Crystal	Symmetry	Theory	Formation energy [eV/atom]
Ga3O7V	R3m, rhombohedral	DFT-r2SCAN	-2.20